formula; case; functional; remark; common logarithm of the forward rate coefficient in s⁻¹, with zero-point correction, at 125 °C; common logarithm of the forward rate coefficient in s⁻¹, with zero-point correction, at 400 °C; log10 of the ZPE-corrected reverse rate constant in s⁻¹ at 125 °C; log10 of the ZPE-corrected reverse rate constant in s⁻¹ at 400 °C
a Si dangling bond (backed by three Si) near the interface of Al2O3 on Si(001); 0.9 Å into the Si from interface 1, the upper (001) face of Si against Al2O3, total charge 0, reaction: Si-H → H in one of that atom's back bonds; r2SCAN + transition-state theory with a kT/h prefactor; "one path at one site in one model; the same calculation in HSE06 missed its lab check"; -7.5; 1.1; 4.6; 8.2